{"compound": "LiPbAcS3", "space_group": "P21/m", "method": "r2SCAN+rVV10", "nearest neighbours (Li–S) [Å]": 2.41, "nearest neighbours (Pb–S) [Å]": 2.84, "nearest neighbours (Ac–S) [Å]": 3.02}
{"compound": "C30H44S4", "space_group": "P-1", "method": "r2SCAN+rVV10", "nearest neighbours (C–H) [Å]": 1.08, "nearest neighbours (C–C) [Å]": 1.37, "nearest neighbours (C–S) [Å]": 1.72}
{"compound": "TaICl3", "space_group": "Immm", "method": "r2SCAN+rVV10", "nearest neighbours (Ta–Cl) [Å]": 2.31, "nearest neighbours (Ta–I) [Å]": 2.88}
{"compound": "TiPdP", "space_group": "P-62m", "method": "r2SCAN meta-GGA", "nearest neighbours (Pd–P) [Å]": 2.36, "nearest neighbours (Ti–P) [Å]": 2.55}
{"compound": "Ba2MgAgZn2", "space_group": "Ibam", "method": "r2SCAN meta-GGA", "nearest neighbours (Ag–Zn) [Å]": 2.77, "nearest neighbours (Mg–Zn) [Å]": 2.78, "nearest neighbours (Ba–Zn) [Å]": 3.42}
{"compound": "FrH2Cl3", "space_group": "C2/c", "method": "r2SCAN+rVV10", "nearest neighbours (H–Cl) [Å]": 1.38, "nearest neighbours (Fr–Cl) [Å]": 3.51}
{"compound": "KBeScSe3", "space_group": "Cmcm", "method": "r2SCAN meta-GGA", "nearest neighbours (Be–Se) [Å]": 2.22, "nearest neighbours (Sc–Se) [Å]": 2.69, "nearest neighbours (K–Se) [Å]": 3.33}
{"compound": "Sr2CePtO6", "space_group": "C2/m", "method": "r2SCAN meta-GGA", "nearest neighbours (Pt–O) [Å]": 2.01, "nearest neighbours (Ce–O) [Å]": 2.21, "nearest neighbours (Sr–O) [Å]": 2.55}
{"compound": "MnRuGe4", "space_group": "I4/mcm", "method": "r2SCAN meta-GGA", "nearest neighbours (Ge–Ge) [Å]": 2.55, "nearest neighbours (Mn–Ru) [Å]": 2.60}
{"compound": "Y2UPuO8", "space_group": "Pmmm", "method": "r2SCAN+U", "nearest neighbours (U–O) [Å]": 2.16, "nearest neighbours (Pu–O) [Å]": 2.31, "nearest neighbours (Y–O) [Å]": 2.31}
{"compound": "ScHfV2O6", "space_group": "P1", "method": "r2SCAN+U", "nearest neighbours (V–O) [Å]": 1.99, "nearest neighbours (Hf–O) [Å]": 2.02, "nearest neighbours (Sc–O) [Å]": 2.03}
{"compound": "Ca2CoCu3Ge4", "space_group": "P-4m2", "method": "r2SCAN meta-GGA", "nearest neighbours (Cu–Ge) [Å]": 2.41, "nearest neighbours (Co–Ge) [Å]": 2.42, "nearest neighbours (Ca–Ge) [Å]": 3.13}
{"compound": "SrIBr", "space_group": "C2/m", "method": "r2SCAN+rVV10", "nearest neighbours (Sr–Br) [Å]": 3.05, "nearest neighbours (Sr–I) [Å]": 3.28}
{"compound": "SrLaAgS3", "space_group": "Pnma", "method": "r2SCAN meta-GGA", "nearest neighbours (Ag–S) [Å]": 2.49, "nearest neighbours (La–S) [Å]": 2.90, "nearest neighbours (Sr–S) [Å]": 3.00}
{"compound": "CrV5(PO4)6", "space_group": "P1", "method": "r2SCAN+U", "nearest neighbours (P–O) [Å]": 1.49, "nearest neighbours (V–O) [Å]": 1.91, "nearest neighbours (Cr–O) [Å]": 1.92}
{"compound": "Cs2US2F2", "space_group": "C2/m", "method": "r2SCAN+rVV10", "nearest neighbours (U–F) [Å]": 2.17, "nearest neighbours (U–S) [Å]": 2.73, "nearest neighbours (Cs–F) [Å]": 2.94}
{"compound": "ZnCr2O7", "space_group": "P21", "method": "r2SCAN meta-GGA", "nearest neighbours (Cr–O) [Å]": 1.56, "nearest neighbours (Zn–O) [Å]": 1.94}
{"compound": "V6WFe5", "space_group": "Immm", "method": "r2SCAN meta-GGA", "nearest neighbours (V–Fe) [Å]": 2.53, "nearest neighbours (V–W) [Å]": 2.58}
{"compound": "Cs4ErY3Se8", "space_group": "R-3m", "method": "r2SCAN+rVV10", "nearest neighbours (Er–Se) [Å]": 2.86, "nearest neighbours (Y–Se) [Å]": 2.88, "nearest neighbours (Cs–Se) [Å]": 3.55}
{"compound": "Sc2Ti4Ge3N3", "space_group": "C2/c", "method": "r2SCAN meta-GGA", "nearest neighbours (Ti–N) [Å]": 2.09, "nearest neighbours (Sc–N) [Å]": 2.21, "nearest neighbours (Ti–Ge) [Å]": 2.72}
{"compound": "HfZrNi2Ge4", "space_group": "P4mm", "method": "r2SCAN meta-GGA", "nearest neighbours (Ni–Ge) [Å]": 2.38, "nearest neighbours (Ge–Ge) [Å]": 2.67, "nearest neighbours (Hf–Ge) [Å]": 2.79, "nearest neighbours (Zr–Ge) [Å]": 2.81}
{"compound": "Hf2TaRu5Si2", "space_group": "P4/mbm", "method": "r2SCAN meta-GGA", "nearest neighbours (Ru–Si) [Å]": 2.36, "nearest neighbours (Ta–Ru) [Å]": 2.69, "nearest neighbours (Hf–Si) [Å]": 2.75}
{"compound": "MgPdCuIn", "space_group": "F-43m", "method": "r2SCAN meta-GGA", "nearest neighbours (Mg–Cu) [Å]": 2.76, "nearest neighbours (Mg–Pd) [Å]": 2.76, "nearest neighbours (Pd–In) [Å]": 2.76}
{"compound": "LiMgRhO4", "space_group": "Imma", "method": "r2SCAN meta-GGA", "nearest neighbours (Rh–O) [Å]": 1.89, "nearest neighbours (Li–O) [Å]": 1.98, "nearest neighbours (Mg–O) [Å]": 2.06}
{"compound": "HoNi9In2", "space_group": "P4/mbm", "method": "r2SCAN meta-GGA", "nearest neighbours (Ni–Ni) [Å]": 2.36, "nearest neighbours (Ni–In) [Å]": 2.59, "nearest neighbours (Ho–Ni) [Å]": 2.98}
{"compound": "Na2ReH9", "space_group": "Pnma", "method": "r2SCAN meta-GGA", "nearest neighbours (Re–H) [Å]": 1.66, "nearest neighbours (Na–H) [Å]": 2.36}
{"compound": "Ca2Mg3", "space_group": "P4/mmm", "method": "r2SCAN meta-GGA", "nearest neighbours (Mg–Mg) [Å]": 3.17, "nearest neighbours (Ca–Mg) [Å]": 3.41}
{"compound": "SrRh2Cu", "space_group": "R3m", "method": "r2SCAN meta-GGA", "nearest neighbours (Rh–Rh) [Å]": 2.50, "nearest neighbours (Rh–Cu) [Å]": 2.55, "nearest neighbours (Sr–Rh) [Å]": 2.94}
{"compound": "RbPm2F7", "space_group": "Cmmm", "method": "r2SCAN meta-GGA", "nearest neighbours (Pm–F) [Å]": 2.26, "nearest neighbours (Rb–F) [Å]": 3.12}
{"compound": "LaHfSbO6", "space_group": "P-31c", "method": "r2SCAN meta-GGA", "nearest neighbours (Sb–O) [Å]": 1.99, "nearest neighbours (Hf–O) [Å]": 2.09, "nearest neighbours (La–O) [Å]": 2.47}
{"compound": "Ti2W3Si4", "space_group": "P21/c", "method": "r2SCAN meta-GGA", "nearest neighbours (Si–Si) [Å]": 2.41, "nearest neighbours (W–Si) [Å]": 2.43, "nearest neighbours (Ti–Si) [Å]": 2.59}
{"compound": "Cs3PuO4(OH)2·H2O", "space_group": "P21/c", "method": "r2SCAN+U", "nearest neighbours (O–H) [Å]": 0.97, "nearest neighbours (Pu–O) [Å]": 1.87, "nearest neighbours (Cs–O) [Å]": 3.01}